Computed values

* HfO2 (amorphous, 6.7 surface F per nm²), S atom (bonded to H and C, and to Hf of the surface) of intact adsorbed EtSH, coverage 0.84 per nm²: r2SCAN+rVV10 (remark: one small patch, and a learned potential made the glass; the surface is metastable, as it has a lower form) sulfur–hydrogen bond length 1.35 Å, sulfur–carbon bond length 1.84 Å, adsorbate–substrate bond distance d(S–Hf) 2.78 Å, perpendicular height above the outermost heavy atom of the adsorbate-free substrate 0.0 Å
* reaction in water in which H2O2, acting with HF, oxidizes the Ge–Si bond of GeH2(OH)-SiH3 (a molecular model of SiGe), 3 further explicit waters, etchant at 1 mol/L, its parts already together, multistep oxidation: ωB97M-V/C-PCM//B3LYP-D4 (remark: this method missed its lab check; ωB97M-V's barriers for Ge and SiGe are far above those from measured etch rates) effective activation Gibbs energy at 25 °C (maximum rise above the lowest preceding minimum, reactants included) 85.8 kJ/mol, log10 of the pseudo-first-order Eyring rate constant per bond in s⁻¹ at 25 °C and 1 mol/L preassociated etchant -2.2
* amorphous Ga-Zn oxide (Ga:Zn = 1:5), Ga atom (bonded to 4 O at 1.83 to 1.87 Å), defect-free, quenched sample 5: HSE06 on r2SCAN geometries (remark: such values missed their lab check; a learned potential made the glass) ⁷¹Ga quadrupole coupling C_Q (eQV_zz/h) -9.9 MHz
* gas-phase exchange Mo(CH2CHCH2)Cp(CO)2 + BCl3 = MoCpCl(CO)2 + BCl2CH2CHCH2: ωB97M-V//ωB97X-D3(BJ) (remark: not checked against measurements) molar reaction enthalpy Δ_rH at T = 298 K 73.2 kJ/mol, molar Gibbs energy change on reaction at 100 °C and a pressure of 1 bar 53.5 kJ/mol, molar Gibbs energy change on reaction at 200 °C and a pressure of 1 bar 49.1 kJ/mol, molar Gibbs energy change on reaction at 300 °C and a pressure of 1 bar 44.7 kJ/mol, molar Gibbs energy change on reaction at 400 °C and a pressure of 1 bar 40.5 kJ/mol
* alpha-cristobalite SiO2 (101) surface carrying 4.9 × 10¹⁴ single silanols/cm², band of the rock of CH3 bonded to C (the lower in wavenumber of 2 such; 2 modes per cell) at the reacting site after the step O-H* + Hf(MeCp)2Me(OMe) → O-Hf(MeCp)2Me* + MeOH, 1.6 nm² cell: r2SCAN+rVV10 (remark: the product may have lower forms) contribution of the assigned motion to the band 67 %
* reaction Ni(iPr-amd)2(g) + AlI3(g) + 1/2 H2(g) → NiAl(s) + 2 CH3CH(CH3)NC(CH3)NC(CH3)CH3(g) + 3 HI(g), iPr-amd: N,N'-diisopropylacetamidinate: ωB97M-V with measured sublimation enthalpies and rev-vdW-DF2's formation energy of the solid (remark: this method missed its lab check) heat of reaction at 298 K (ΔH) 2.06 eV
* Sb2Te3, recoiling Sb atom, tetradymite structure, bonded to 6 Te, 140-atom cell at 0 K, at r2SCAN+rVV10's lattice, kicked along [-1 0.13 0.87 0.07], 18° from pointing at a bonded neighbour, on a line that passes 0.9 Å from the Te atom 2.8 Å ahead, one trajectory after a recoil of 32.6 eV: HSE06 on r2SCAN geometries (remark: not checked against measurements) trajectory maximum of E_pot − E_pot(perfect crystal) 17.59 eV
* InGaZnO4 (amorphous, OH coverage 6.9 nm⁻²), reaction O-H* + Si2H6 → O-SiH3* + SiH4 (first ligand exchange), 1.16 nm² cell: rev-vdW-DF2//r2SCAN+rVV10 (remark: r2SCAN+rVV10 missed its lab check on barriers; one patch of a glass that a learned potential made) E_a (from the adsorbed state) 1.07 eV, energy of the transition state with respect to the infinitely separated reactants 0.59 eV, activation barrier for the reverse reaction, starting from the adsorbed products 1.93 eV, overall kinetic barrier (largest E_later − E_earlier over all pairs of states, counting desorption) 1.07 eV
* TiN(001)/monoclinic HfO2(010)/TiN(001) capacitor with excess oxygen (3.7 atoms/nm²), Ti atom (bonded to 2 N at 1.86 Å and 2 O at 1.87 Å; 1.8 Å from the defect's centre; 0.9 Å outside the electrode's outer plane) at a Ti vacancy (in the electrode's outer plane) in a stack: LAK ΔSCF on r2SCAN geometries (remark: atoms' shifts narrowly missed their lab check; one small model of the interface; includes a wider rearrangement of the stack; atoms move off their sites) Ti 2p3/2 BE (vs. E_F, calibrated to one measured line) 455.93 eV, Ti 2p core-level shift (CLS) referenced to the mean binding energy within the electrode in the absence of the defect 1.10 eV
* Si [Fd-3m], interstitial H at the perfect 60° dislocation, Burgers vector 1/2⟨110⟩, line along ⟨110⟩, glide plane (111), core structure: glide set, with a 5/7 ring and its core atoms paired along the line, one defect per 15.4 Å of line: dielectric-dependent r2SCAN hybrid on r2SCAN geometries (remark: the same calculation in r2SCAN missed its lab check) binding energy to the dislocation (positive = attractive) for a mid-gap Fermi level, charge state 0 at the core and +1 in the bulk 0.88 eV
* CH3CH2I* → C2H5* + I* on Ru(0001) with 3.1 Me-amd per nm², 1.59 nm² cell, Me-amd: N,N'-dimethylacetamidinate: harmonic transition-state theory on rev-vdW-DF2 (remark: this method missed its lab check on clean surfaces' barriers) decadic logarithm of the forward rate coefficient in s⁻¹ at 200 °C 9.5, decadic logarithm of the forward rate coefficient in s⁻¹ at 300 °C 10.0, decadic logarithm of the forward rate coefficient in s⁻¹ at 400 °C 10.4, log10 of the reverse rate coefficient in s⁻¹ per surface site at 300 °C, for unit coverages of the reacting species 0.6
* bare GaN(10-10), surface N atom (bonded to 3 Ga, and to O of the adsorbate; 0.1 Å below the adsorbate-free surface's top heavy atom) beside reacted RuO4 (split into O3Ru (on Ga and N) and O (on Ga)), coverage 1.01 per nm²: r2SCAN on r2SCAN+rVV10 geometries (remark: other products may be lower) ground-state q_Bader(N) -0.86 e
* mono-Br-terminated Ge(100)-(2×1) (one Br bonded to each dimer atom), etch step F(g) → F (on its neighbour Ge), with none of the surface's bonds parted (the first reaction of F• near the Ge-Ge back bond of (*Ge)2GeBr2; once the site has reacted with 1 Br2), 1.28 nm² cell: RPBE//r2SCAN+rVV10 (remark: r2SCAN+rVV10 missed its lab check on barriers; a barrierless path may exist; another bond may react more easily; includes the strain of a crowded layer; one ligand starts as a bridge to another atom; semilocal DFT tends to lower or remove radicals' barriers; the etchant has already bound at the start; the saddle may be that of another motion) reaction barrier with respect to the path's starting point 0.19 eV, E_TS relative to the separated reactants -2.50 eV
* oxygen vacancy with incorporated nitrogen near the interface between amorphous HfO2 and the amorphous Al2O3 beneath it, 0.1 Å into the amorphous Al2O3 from interface 1: r2SCAN (remark: one site in one model; a metastable level in HSE06; the glass itself may hold the carrier; the defect moves or rebonds away from this site; includes a wider rearrangement of the stack; an unsure charge correction; its depth differs with its charge; the same calculation in HSE06 missed its lab check) (+4/+3) charge transition level above the a-HfO2 VBM 0.61 eV
* Mo(110)–amorphous Al2O3–Mo(110) junction with O added at an areal density of 6.2 nm⁻², added Ti atom (bonded to 4 O at 1.87 to 2.00 Å and 2 Mo at 3.02 to 3.37 Å; 2.3 Å into the amorphous Al2O3 from the electrode's outer plane) at Ti on Al's site (2.3 Å into the amorphous Al2O3 from the electrode's outer plane) in a stack: PBEsol ΔSCF on r2SCAN geometries (remark: atoms' shifts narrowly missed their lab check; one small model of the interface; the stack has a lower, rebuilt form; includes a wider rearrangement of the stack; atoms move off their sites; a final state screened by an electron from the metal, up to 1 eV under the poorly screened one; the oxide's binding energies are probably too high) Ti 2p3/2 BE (vs. E_F, calibrated to one measured line) 456.12 eV
* Ni2Al3 [P-3m1, trigonal], D513 structure, in tension along [2-1-10], other stresses relaxed: r2SCAN (remark: past the first instability in r2SCAN) tensile Cauchy stress σ at a strain of 17.5% 26.2 GPa, tensile Cauchy stress σ at a strain of 20% 27.1 GPa, tensile Cauchy stress σ at a strain of 22.5% 27.4 GPa, tensile Cauchy stress σ at a strain of 25% 27.3 GPa, tensile Cauchy stress σ at a strain of 27.5% 26.7 GPa
* amorphous indium gallium oxide with an atomic In:Ga ratio of 3:1, O atom (bonded to 3 In; to 4 In without the defect; 1.98 Å from the defect) at an O vacancy (charge +2; the missing O was bonded to 3 In and 1 Ga; nearest metals In at 2.0 Å, In at 2.0 Å, Ga at 2.2 Å, In at 2.6 Å and Ga at 3.7 Å): HSE06 on r2SCAN geometries (remark: such values missed their lab check; a learned potential made the glass) C_Q (e²qQ/h) of ¹⁷O 4.97 MHz
* the reaction MoO2I* → MoOI* + O* on Mo/Si-terminated tetragonal MoSi2(110): harmonic transition-state theory on RPBE//rev-vdW-DF2 decadic logarithm of the forward rate coefficient in s⁻¹ at 200 °C 6.7, decadic logarithm of the forward rate coefficient in s⁻¹ at 300 °C 7.7, decadic logarithm of the forward rate coefficient in s⁻¹ at 400 °C 8.4, log10 of the reverse rate coefficient in s⁻¹ per surface site at 300 °C, for unit coverages of the reacting species 7.4
* zirconium orthosilicate (ZrSiO4) [I4_1/amd, tetragonal], H interstitial defect complexed with a H interstitial defect (H(i)–H(i)), charge -1, spin 1/2, about C1 symmetry, nucleus: Zr with 8 O at 2.15 to 2.30 Å and 2 H at 2.29 to 2.46 Å, 3.63 Å from the atom with the most spin: HSE06 (remark: hardly checked against measurements for such a metal; this charge is never the stable one; the orbital term is left out, and may be large; the isotropic part lacks core polarization) b(⁹¹Zr) (axial hf coupling, A∥ = a + 2b) 3.97 MHz
* Ta [Im-3m], free-standing 1.97 nm diameter [111] nanowire, 48 atoms per repeat: r2SCAN (remark: not checked against measurements) energy per atom relative to the bulk crystal at 0 K 0.615 eV per atom, excess energy per unit nominal surface area at 0 K 2.67 J m⁻²
* amorphous gallium zinc oxide with an atomic Ga:Zn ratio of 2:1, O atom (bonded to 2 Ga and 2 Zn; 3.96 Å from the defect) at interstitial H (charge -1; as a hydroxyl; nearest metals Ga at 2.4 Å, Ga at 2.4 Å, Ga at 2.6 Å, Ga at 2.9 Å and Ga at 3.0 Å): r2SCAN (remark: such values missed their lab check; a learned potential made the glass; metals trap two of the electrons; includes a lasting rearrangement of the glass; the sign means little, as η is near 1) C_Q (e²qQ/h) of ¹⁷O -2.71 MHz, quadrupolar asymmetry parameter η_Q 0.96
* B on the Si site of a Si dangling bond with back bonds to two C and one N, near the interface of nitrided SiO2 on (11-20) 4H-SiC, 0.7 Å into the 4H-SiC from interface 2: HSE06 (remark: one site in one model; this method missed its lab check) isotropic 11B hyperfine splitting constant of the atom bearing the most spin density, in the -1 charge state 41.7 MHz
* amorphous indium zinc oxide with an atomic In:Zn ratio of 2:1, In atom (neighbours O at 2.08, 2.12, 2.13, 2.19 and 2.28 Å; nearest metal In at 3.29 Å; 4.27 Å from the defect) at an O vacancy with one H 2.6 Å away (charge 0; as H on metal; the missing O was bonded to 3 In and 1 Zn; the metals nearest to the vacant site are In at 1.8 Å, Zn at 1.9 Å, In at 2.2 Å, In at 2.7 Å and In at 3.4 Å): LAK on r2SCAN geometries (remark: a learned potential made the glass; the structure isn't a minimum in HSE06; it may ionize in a larger cell; this form is never the stable one in HSE06) s contribution to the local spin moment in the PAW sphere 0.003 electrons, n_p↑ − n_p↓ within the atomic PAW sphere 0.001 electrons, d-orbital spin population in the atom's PAW sphere 0.000 electrons
* rutile GeO2 [P42/mnm], Ir on Ge's site, charge 0, spin 1/2, about D2h symmetry, nucleus: O with 2 Ge at 1.86 to 1.89 Å and 1 Ir at 1.97 Å, 1.97 Å from the atom with the most spin, mean of 4 alike: HSE06 ¹⁷O principal hyperfine coupling constant (smallest in magnitude) 2.52 MHz, intermediate-magnitude principal value of the ¹⁷O hyperfine tensor 3.42 MHz, ¹⁷O A-tensor eigenvalue of largest magnitude -15.0 MHz, core-polarization contribution to the ¹⁷O isotropic hyperfine coupling constant 4.12 MHz
* Mn substituting for Al at the Σ3 (112)[1-10] symmetric tilt grain boundary in CsCl-type IrAl, one solute atom per 0.88 nm²: PBEsol (remark: not checked against measurements) Rice-Wang change in cleavage work per impurity atom (negative when embrittling), impurity at its minimum-energy site on either cleaved surface 0.58 eV
* AP-stacked CdI2-type ZnBr2-on-PtSe2 bilayer in the AbC BaC registry, sites lettered from the bottom, anions in capitals, strained to a common lattice: HSE06-D3(BJ) on r2SCAN+rVV10 geometries (remark: not checked against measurements; sensitive to the layer spacing, which this method didn't relax) energy difference relative to the AbC AcB stacking configuration -1.91 meV per unit cell
* flat-held layered hexagonal Al0.75Sc0.25N containing compensating cation vacancies (2.08% of cation sites) and N vacancies (2.08% of N sites), stress-free, one quasi-random Al35Sc12N47 cell: r2SCAN+rVV10 unit-cell edge length a 3.391 Å, lattice constant c 4.265 Å
* GaP [F-43m], interstitial Na at the coherent twin boundary on (111), a rotation twin, charge +1: r2SCAN (VASP) (remark: not checked against measurements; uncertain by about 0.005 eV from the potential step across the fault) minimum segregation energy over sites in the planar fault, for the side of the polar fault on which the defect has the lower energy, negative if bound to the fault -0.537 eV
* the aqueous cleavage of the Si-H bond of Si(OH)3-H by water (helped by NH3), 3 further explicit waters, etchant at 1 mol/L, associative path: ωB97M-V/SMD//B3LYP-D4 (remark: this method missed its lab check) effective activation Gibbs energy at 25 °C (maximum rise above the lowest preceding minimum, reactants included) 76.8 kJ/mol, lg(k/s⁻¹) per bond from Eyring theory at 25 °C and c(etchant) = 1 mol/L -0.7, decimal logarithm of the second-order Eyring rate coefficient per bond in dm³ mol⁻¹ s⁻¹ at 25 °C and infinite dilution -0.7
* Y2O3(111) (bixbyite, hydroxylated, bridging OH: 3.1 nm⁻²), surface Y atom (bonded to 5 O, and to O of the adsorbate; 1.5 Å below the adsorbate-free surface's top heavy atom) beside reacted acetylacetone (enol) (split into C5H7O2 (on Y) and H (on O)), coverage 0.52 per nm²: PBEsol ΔSCF on r2SCAN+rVV10 geometries (remark: its lab check passed, but had no case like this; its calibration, in a metal, may not carry over; other products may be lower; less sure for a transition metal in a compound) binding energy E_b of the yttrium 3d5/2 level with respect to the vacuum level of the surface without adsorbates (calibrated to one measured line) 160.22 eV
* bare Al(111), reacted RuO4 (split into O3Ru (on Al) and O (on Al)), coverage 0.91 per nm²: r2SCAN on r2SCAN+rVV10 geometries (remark: other products may be lower) work function of the adsorbate-covered surface 4.56 eV
* vacancy on the Ga site near the interface of HfO2 and GaN (0001), 0.9 Å into the GaN from interface 1, the Ga face, (0001), of GaN against HfO2, at a site bonded to 3 N + 1 O: HSE06 (remark: one site in one model) net spin moment of the cell at charge -3 0.00 μB, shortest distance between neighboring atoms across the vacancy, O-N, charge state -3 3.42 Å